Computed values

1. orthorhombic In2AlP2Sb (space group Imm2, #44): PBEsol (remark: without LO-TO splitting) highest Γ-point phonon frequency 367 1/cm
2. orthorhombic intermetallic AuCu9In2 (space group Cmmm, #65), P = 6 GPa: AM05 average DOS within approximately ±0.4 eV of the Fermi level 0.308 states/eV per atom
3. Tl3VSe4 (space group I-43m): GW (G₀W₀@PBE) calculated band gap Eg 2.50 eV
4. tetragonal intermetallic LuPtSn2 (space group P4/mmm, #123): PBEsol volume per atom 20.5 Å3/atom
5. monoclinic Sr2SeSO6 (space group Pm, #6): HSE06@PBE calculated lowest direct band-gap energy E_dir 5.226 eV
6. monoclinic ZnSiO3 (space group C2/m, #12): PBEsol conduction-band effective mass 0.33 m_e
7. tetragonal LaSc2S4I (space group P4/mmm, #123), constrained to the LaSc2S4Br lattice: PBEsol GH 14.12 GPa, Young's modulus (Voigt–Reuss–Hill average) 39.42 GPa, elastic modulus C11 105.5 GPa, elastic modulus C12 62.41 GPa, elastic modulus C13 41.96 GPa
8. orthorhombic AuSbSSe (space group Amm2, #38), P = 1 GPa: LDA average DOS within approximately ±0.2 eV of the Fermi level 0.244 states/eV per atom, average vF 8.072 10⁵ m/s
9. rhombohedral MgFeO3 (magnesium iron oxide) (space group R-3, #148), uniaxial [0001] strain of -1%: PBEsol magnetic moment per atom 0.40 μ_B/atom
10. monoclinic ordered Sn0.5Si0.5O2 (space group Cc, #9), uniaxial [100] strain of -0.5%: PBE lattice parameter a 12.19 Å, unit cell dimension b 9.028 Å, cell length c 5.120 Å, theoretical density 2.714 g cm⁻³, mean nearest-neighbor separation 1.739 Å, shortest Si–neighbor distance in the first coordination shell 1.624 Å
11. tetragonal GaAl6BN8 (space group P-42m, #111): PBE conduction-band effective mass 0.43 m_e
12. trigonal Hg3SeTe2 (space group P3m1, #156): r2SCAN volume per atom 33.6 Å3/atom
13. V2MoReSeS7, ultrathin sheet, constrained to the W2MoReSeS7 lattice: PBE (remark: doubtful) ionisation energy 5.47 eV
14. InGaN2 (space group P3m1): LDA (remark: doubtful) formation enthalpy -0.38 eV per atom
15. CdSrCuO3 (space group Imm2): LDA theoretical density 6.831 g cm⁻³, mean nearest-neighbor separation 2.039 Å, lattice parameter a 3.281 Å, unit cell dimension b 3.821 Å, cell length c 12.08 Å, average of the 7 shortest interatomic distances from the Cd site 2.446 Å
16. monoclinic TaPtAs2Br2 (space group Pm, #6), uniaxial [010] strain of +0.5%: PBE+D3(BJ) maximum first-shell bond length around tantalum 2.866 Å
17. Sr2ScNbO6 (space group Pmm2): WC calculated band gap Eg 1.42 eV
18. rhombohedral LuWAs3 (lutetium tungsten arsenide) (space group R-3c, #167): PBEsol theoretical density 9.359 g cm⁻³, mean nearest-neighbor separation 2.560 Å, lattice parameter a 7.168 Å, cell length c 13.96 Å, average of the 11 shortest interatomic distances from the Lu site 3.150 Å
19. monoclinic ZrWSn2S8 (zirconium tungsten tin sulfide) (space group C2/m, #12), applied [010]–[001] shear of +3.38%: PBEsol average DOS within approximately ±0.4 eV of the Fermi level 0.384 states/eV per atom
20. monoclinic Sn3S2Se (space group C2/c, #15): PBEsol theoretical density 5.659 g cm⁻³, mean nearest-neighbor separation 2.862 Å, lattice parameter a 7.092 Å, unit cell dimension b 12.34 Å, cell length c 7.110 Å, β angle of the conventional unit cell 109.6 degrees
21. CuAu-ordered GaP0.5As0.5 (space group P-4m2, #115), -3% biaxial strain parallel to (001), zero out-of-plane strain: GFN1-xTB (tight binding) (remark: without LO-TO splitting) highest Γ-point phonon frequency 331 1/cm
22. orthorhombic PtMo3Te8 (platinum molybdenum telluride) (space group Pmm2, #25), +1.5% equibiaxial strain in (010): LDA average DOS within approximately ±0.4 eV of the Fermi level 0.428 states/eV per atom
23. monoclinic MgGeO3 (space group C2/m, #12): PBEsol harmonic mean of the directional hole effective masses 2.815 m_e
24. orthorhombic PbC3O8 (space group Cmmm, #65): PBE volume per atom 10.4 Å3/atom
25. trigonal KMgNiO6I (space group P312, #149), +3.6% biaxial strain parallel to (0001), zero out-of-plane strain: PBEsol+U maximum local spin moment 1.721 μ_B
26. La2ScYO6 (space group P21/c): r2SCAN formation enthalpy -3.79 eV per atom
27. tetragonal ordered NaTa0.5Nb0.5O3 (space group P4mm, #99): r2SCAN volume per atom 12.4 Å3/atom
28. tetragonal CSi3 (space group P-4m2, #115), applied [100]–[001] shear of +1.5%: PBEsol mean nearest-neighbor separation 2.046 Å, shortest Si–neighbor distance in the first coordination shell 1.972 Å, maximum first-shell bond length around silicon 2.280 Å
29. tetragonal intermetallic WMoCuAl5 (space group P4/mmm, #123): SevenNet-0 (machine-learned potential) (remark: without LO-TO splitting) highest Γ-point phonon frequency 260 1/cm
30. trigonal ordered W0.5Mo0.5Al5 (space group P312, #149), +2% biaxial strain parallel to (10-10), zero out-of-plane strain: PBE calculated band gap Eg 0.00 eV
31. CdHgZn2S4 (space group Cm): PBE (remark: doubtful: it includes the strain energy of another functional's geometry) formation enthalpy -0.55 eV per atom
32. LiGa (space group Fd-3m): PBE (remark: doubtful) average DOS within approximately ±0.2 eV of the Fermi level 0.128 states/eV per atom